First-principles data

Compound	Space group	System	Functional	Remark	Result	lab value
SnGeSe₄	P4̄2c	-	DFT-LDA	doubtful: it relaxed to a cell whose proportions differ from the given one's by over 8%	absorption edge at α = 10 μm⁻¹ 1.776 eV; 589 nm reflectivity 37.72 %; index of refraction at 589 nm 3.933; 589 nm extinction coefficient 0.962; index of refraction at 193 nm 1.641; 193 nm extinction coefficient 1.987	-
KNbO3	Pm-3m	-	HISS	-	absorption edge at α = 10 μm⁻¹ 4.432 eV; 589 nm reflectivity 14.62 %; index of refraction at 589 nm 2.238; 589 nm extinction coefficient 0.000; index of refraction at 193 nm 2.357; 193 nm extinction coefficient 1.331	KNbO3 (Amm2): refractive index 2.3
InAl₃As₃P	Amm2	+1.5% shear strain between [100] and [001]	HSE	-	absorption edge at α = 10 μm⁻¹ 3.201 eV; 589 nm reflectivity 26.52 %; index of refraction at 589 nm 3.124; 589 nm extinction coefficient 0.014; index of refraction at 193 nm 1.933; 193 nm extinction coefficient 2.824	-
InNbO₄ (indium orthoniobate)	P2/c	+0.5% uniaxial strain along [010]	r²SCAN	-	absorption edge at α = 10 μm⁻¹ 4.201 eV; 589 nm reflectivity 15.62 %; index of refraction at 589 nm 2.307; 589 nm extinction coefficient 0.000; index of refraction at 193 nm 1.937; 193 nm extinction coefficient 1.300	-
Ir₄Bi₄TeS₃	R3	-	LAK	-	absorption edge at α = 10 μm⁻¹ 1.395 eV; 589 nm reflectivity 52.60 %; index of refraction at 589 nm 4.729; 589 nm extinction coefficient 2.661; index of refraction at 193 nm 1.622; 193 nm extinction coefficient 2.278	-
Mg₂Ta₂O₇	C2/m	-1.5% uniaxial strain along [100]	GAM	-	absorption edge at α = 10 μm⁻¹ 4.647 eV; 589 nm reflectivity 11.08 %; index of refraction at 589 nm 1.998; 589 nm extinction coefficient 0.000; index of refraction at 193 nm 2.319; 193 nm extinction coefficient 0.744	-
Cs₃SF	Pm3̄m	on the lattice of Rb3SF	GGA-PBEsol	-	absorption edge at α = 10 μm⁻¹ 2.942 eV; 589 nm reflectivity 15.71 %; index of refraction at 589 nm 2.313; 589 nm extinction coefficient 0.000; index of refraction at 193 nm 1.687; 193 nm extinction coefficient 0.504	-
delafossite silver aluminium oxide	R3̄m	-1.5% uniaxial strain along [11-20]	HSE	-	absorption edge at α = 10 μm⁻¹ 4.219 eV; 589 nm reflectivity 13.38 %; index of refraction at 589 nm 2.154; 589 nm extinction coefficient 0.000; index of refraction at 193 nm 1.836; 193 nm extinction coefficient 1.266	-
wurtz-stannite CZSiS	-	-	mBJ	-	absorption edge at α = 10 μm⁻¹ 3.319 eV; 589 nm reflectivity 19.87 %; index of refraction at 589 nm 2.608; 589 nm extinction coefficient 0.002; index of refraction at 193 nm 2.601; 193 nm extinction coefficient 1.203	-
CaSiP₂O₈	C2/c	-	HSE	-	absorption edge at α = 10 μm⁻¹ 9.138 eV; 589 nm reflectivity 6.232 %; index of refraction at 589 nm 1.665; 589 nm extinction coefficient 0.000; index of refraction at 193 nm 1.802; 193 nm extinction coefficient 0.000	-
tetragonal calcium wolframate	-	-	GGA-PBEsol	-	absorption edge at α = 10 μm⁻¹ 4.429 eV; 589 nm reflectivity 15.07 %; index of refraction at 589 nm 2.269; 589 nm extinction coefficient 0.000; index of refraction at 193 nm 2.249; 193 nm extinction coefficient 0.928	refractive index 1.918 (scheelite, at 589 nm)
ZnSb₂O₆ (zinc antimonate)	C2	on the lattice of ZnV2O6	r²SCAN	doubtful: the cells may differ in a second way, such as a distortion that only some of them made, so their differences needn't come from the stated change	absorption edge at α = 10 μm⁻¹ 2.473 eV; 589 nm reflectivity 17.53 %; index of refraction at 589 nm 2.404; 589 nm extinction coefficient 0.272; index of refraction at 193 nm 1.963; 193 nm extinction coefficient 0.602	-
GeSiO₃	Pm3̄m	on the lattice of GeTiO3	HSEsol	-	absorption edge at α = 10 μm⁻¹ 4.285 eV; 589 nm reflectivity 17.82 %; index of refraction at 589 nm 2.461; 589 nm extinction coefficient 0.000; index of refraction at 193 nm 2.842; 193 nm extinction coefficient 2.204	-
AsAlNSb	P3m1	-	r²SCAN	-	absorption edge at α = 10 μm⁻¹ 1.070 eV; 589 nm reflectivity 47.81 %; 589 nm extinction coefficient 2.556; index of refraction at 193 nm 1.154; 193 nm extinction coefficient 2.279	-
zincblende magnesium telluride	-	-	DFT-LDA	-	absorption edge at α = 10 μm⁻¹ 3.434 eV; 589 nm reflectivity 22.09 %; index of refraction at 589 nm 2.774; 589 nm extinction coefficient 0.000; index of refraction at 193 nm 1.411; 193 nm extinction coefficient 2.526	-
InGeP	P3m1	-	r²SCAN	-	absorption edge at α = 10 μm⁻¹ 1.908 eV; 589 nm reflectivity 41.34 %; index of refraction at 589 nm 4.328; 589 nm extinction coefficient 1.061; index of refraction at 193 nm 1.225; 193 nm extinction coefficient 2.582	-